When ordered Sn0.5Ge0.5C [P63mc, hexagonal] is calculated with DFT-PBEsol, the mh* (harmonic average over directions) is 0.313 m0.